InNbC2 in P6_3mc, #186, ε_biax = -1.2% in the (11-20) plane | PET-OMat-S (machine-learned potential) | total energy per atom referenced to zero strain: 2.595 meV/atom | direction-averaged in-plane stress σip (positive for tension): -2.230 GPa
cubic diamond (C), +1.5% biaxial strain in (111), no Poisson relaxation | DFT (PBEsol) | total energy per atom referenced to zero strain: 9.153 meV/atom | direction-averaged in-plane stress σip (positive for tension): 17.96 GPa
ordered Mg0.5Zn0.5O in P4/mmm, #123, under uniaxial strain of -0.8% in the [110] direction | PET-OMAD-S+D3(BJ) (machine-learned potential) | total energy per atom referenced to zero strain: 0.443 meV/atom | σ (uniaxial, tension positive): -1.907 GPa
C15 Au2Pb, +1.6% biaxial strain in (001), no Poisson relaxation | PET-OMAD-S (machine-learned potential) | total energy per atom referenced to zero strain: 6.256 meV/atom | direction-averaged in-plane stress σip (positive for tension): 2.889 GPa
Au5Cu3Sn8 in P2/m, #10, under uniaxial strain of -1% in the [001] direction | PET-MAD-S 1.6 (machine-learned potential) | total energy per atom referenced to zero strain: 0.824 meV/atom | σ (uniaxial, tension positive): -1.268 GPa
10H-SiC in P3m1, #156, under uniaxial strain of +2% in the [0001] direction | SevenNet-0 (machine-learned potential) | total energy per atom referenced to zero strain: 5.000 meV/atom | σ (uniaxial, tension positive): 7.615 GPa
Rb2AgSb in Cmcm, #63, ε_biax = +0.8% in the (100) plane | DFT (PBEsol) | total energy per atom referenced to zero strain: 0.560 meV/atom | direction-averaged in-plane stress σip (positive for tension): 0.323 GPa
wurtzite BeTe, ε_biax = +1.5% in the (0001) plane | vdW-DF-cx | total energy per atom referenced to zero strain: 7.114 meV/atom | direction-averaged in-plane stress σip (positive for tension): 3.233 GPa
ZnSnO3 in C2/m, #12, +3.6% strain along [010], no Poisson relaxation | DFT (PBEsol) | total energy per atom referenced to zero strain: 13.39 meV/atom | σ (uniaxial, tension positive): 9.467 GPa
Mg2SnSiN4 in I-4, +0.75% biaxial strain in the (100) plane | PET-OMat-S (machine-learned potential) | total energy per atom referenced to zero strain: 0.874 meV/atom | direction-averaged in-plane stress σip (positive for tension): 1.526 GPa
Ba2TiSnO6 in Fm-3m, #225, +2.25% biaxial strain in (110), no Poisson relaxation | PET-OMAD-S (machine-learned potential) | total energy per atom referenced to zero strain: 15.15 meV/atom | direction-averaged in-plane stress σip (positive for tension): 7.670 GPa
wurtzite GaSb in P6_3mc, #186, under uniaxial strain of -0.5% in the [0001] direction | MACE-MPA-0+D3(BJ) (machine-learned potential) | total energy per atom referenced to zero strain: 0.230 meV/atom | σ (uniaxial, tension positive): -0.524 GPa